Within DFT-HSE06, B-site Ni in c-BN (charge -1, spin 1, about Cs symmetry, nucleus: B with 4 N at 1.50 to 1.59 Å, 2.54 Å from the atom with the most spin, mean of 2 alike) is found to have a quadrupole coupling eQVzz/h of ¹¹B of -0.60 MHz, a field-gradient asymmetry η of 0.58, a net spin on the atom (in its Voronoi cell) of 0.007 electrons, a net s spin on the atom (in its PAW sphere) of 0.001 electrons and a net p spin on the atom (in its PAW sphere) of 0.002 electrons.